A Zn atom (bonded to 4 O; 3.69 Å from the defect) at an O vacancy holding two H (charge +2; as one H on metal and a hydroxyl; the missing O was bonded to 1 In and 3 Zn; nearest metals Zn at 1.9 Å, Zn at 2.0 Å, In at 2.2 Å, Zn at 2.2 Å and Zn at 2.8 Å) in amorphous oxide of In and Zn in the atomic ratio 1:2 was studied in HSE06 on r²SCAN geometries (remark: such values missed their lab check; a learned potential made the glass), where its quadrupole coupling C_Q of ⁶⁷Zn equals 10.4 MHz. Within a collision-limit estimate on CCSD(T)//PBE0-D3(BJ) with Lindemann falloff, the gas-phase reaction ScCp2Cl → ScCpCl + Cp (remark: not checked against measurements; the program warned about an electronic state) is found to have a log10 of an upper bound on the rate constant in s⁻¹ (300 °C, in 100 Pa of N2) of -18.1. Within r2SCAN meta-GGA, one B atom captured by the Si monovacancy in orthorhombic TiSi₂ [Cmcm] (energetically preferred Si site, 2 Si and 6 Ti in the coordination shell of B) is found to have a shortest B-Si distance of 2.07 Å, a shortest B-Ti distance of 2.58 Å and a distance of B from the nearest ideal Si site (a vacated one) of 0.31 Å. Within HSE06 on r²SCAN geometries, Zn2SnO4 (P4122) with Mo on 12.5% of the Sn sites (1.5×10²¹ cm⁻³) (periodic array of neutral dopants, at the undoped r2SCAN lattice, no spin-orbit coupling) (remark: not checked against measurements) is found to have a band velocity relative to the undoped band's (corrected for the array's band folding, conduction band, at the level that one electron per dopant would reach) of 0.91, a spectral weight kept by the unfolded band (conduction band, at the level that one electron per dopant would reach) of 84 %, a share of the band on Mo (conduction band, at the level that one electron per dopant would reach) of 8.1 % and a share of the band on the replaced atom before doping (conduction band, at the level that one electron per dopant would reach) of 3.0 %.